## AuBaGe (P63/mmc), rubidium-on-barium substitution (Rb_Ba), x_Rb = 25%
PBEsol results
density of states within about 0.4 eV of the Fermi energy: 0.715 states/eV per atom

## Ta2S3 (110) surface (P21/m), 8.6 Å thick layer
HSE03 results
remark: doubtful: this k-mesh is coarse for a metal
E_vac − E_CBM: 2.98 eV

## K4OBr2 (I4/mmm), neutral O vacancy, 35-atom cell, from the pure elements
r2SCAN results
formation energy: 4.96 eV

## perovskite ZrLaNO2, neutral oxygen-site vacancy (V_O), 40-atom host supercell, chemical potentials taken from the elemental phases
SevenNet-0+D3(BJ) (machine-learned potential) results
formation energy: 6.43 eV

## Ni4PtLa2Sb3 (C222), tin-on-antimony substitution (Sn_Sb) (5-fold site), 1 of 9 replaced
SOGGA results
remark: doubtful: it includes the strain energy of another functional's geometry
substitution energy: 0.46 eV

## CdSnO3 (R3c)
PBEsol results
bulk elastic modulus: 164 GPa
experimental value: CdSnO3 (phase not stated): bulk modulus = 185 GPa

## K3H2F (100) surface (Immm), 7.7 Å thick layer
HISS results
IP: 4.44 eV

## Ni3V2O8 (Cmce), In substituting for Ni (site 2 of 2), 1 in 6
PBEsol results
total spin magnetic moment of the cell: 9 μB
largest local spin magnetic moment μ_spin: 1.429 μB

## NbTaN2 (P-62m), neutral tantalum-site vacancy (V_Ta) (site 2 of 2), 36-atom host supercell
HSE06 results
density of states within about 0.4 eV of the Fermi energy: 0.117 states/eV per atom

## Mg8Pt2Bi3 (Cmmm)
HLE17 results
computed band-gap energy: 0.00 eV

## NbTi3ZrN5 (R3m), neutral titanium-site vacancy (V_Ti) (site 3 of 3), 40-atom host supercell, chemical potentials taken from the elemental phases
PET-MAD-S 1.6 (machine-learned potential) results
remark: doubtful: the cells may differ in a second way, such as a distortion that only some of them made, so their differences needn't come from the stated change
formation energy: 2.83 eV

## Nb2Fe3Co (R-3m)
OFR2 results
density of states within about 0.4 eV of the Fermi energy: 1.345 states/eV per atom
spin polarization near the Fermi level: -4.26 %
largest local spin magnetic moment μ_spin: 1.753 μB

## Al6Mn2YLa (Fm-3m)
PBEsol results
volume: 18.8 A^3/atom

## Co2Mo (Cmcm)
SevenNet-l3i5 (machine-learned potential) results
bulk elastic modulus: 262 GPa

## Sn4Ge5Si7 (P3m1)
r2SCAN results
unit-cell edge length a: 4.084 Å
lattice parameter c: 27.00 Å

## TaGeSb (P4/nmm)
PET-OMAD-S (machine-learned potential) results
volume: 18.7 A^3/atom

## TiS (P-6m2), V substituting for Ti, 1 in 18
r2SCAN results
density of states within about 0.4 eV of the Fermi energy: 0.314 states/eV per atom

## FeTl2LiF6 (Fm-3m), neutral fluorine-site vacancy (V_F), 40-atom host supercell, chemical potentials taken from the elemental phases
r²SCAN+rVV10 results
remark: doubtful: the run may have ended in a false, metastable or unconverged electronic or spin state
formation energy: 4.44 eV

## distrontium copper trioxide (Sr2CuO3) (Immm), hydrogen-on-oxygen substitution (H_O) (next to 2 Cu), x_H = 16.7%
PBEsol results
density of states within about 0.4 eV of the Fermi energy: 0.180 states/eV per atom

## wurtzite-stannite copper zinc silicon selenide, arsenic-on-copper substitution (As_Cu), 1 of 8 replaced
HSE06 results
remark: doubtful: it includes the strain energy of another functional's geometry
substitution energy: 2.75 eV

## Cu2ZnSiSSe3 (P1), neutral Se vacancy (site 1 of 2), 40-atom cell
B3PW91 results
computed energy of the lowest unoccupied state relative to the highest occupied state: 1.435 eV

## InYSe2 (R3m)
MACE-MPA-0 (machine-learned potential) results
Hill shear modulus: 16.17 GPa
polycrystalline Young's modulus (Hill): 41.04 GPa
elastic stiffness constant C11: 60.94 GPa
elastic stiffness constant C12: 17.56 GPa
elastic stiffness constant C13: 14.91 GPa
elastic stiffness constant C33: 51.09 GPa

## Sr3AsBi (Pmmn)
WC results
electron effective mass: 0.10 m_e

## diplatinum silicide (Pt2Si) (P31m), magnesium-on-silicon substitution (Mg_Si) (site 1 of 2), 1 of 9 replaced
r2SCAN results
substitution energy: 0.85 eV